DFT results

Compound & Symmetry & System & Functional & Remark & Highest stable charge [e] & Lowest stable charge [e] \\
\hline
tetragonal BaTiO3 & P4mm & Mo on Ba's site & DD-RSH-CAM & the perfect host is probably unstable at 0 K; a further charge may be stable & 4 & 0.00 \\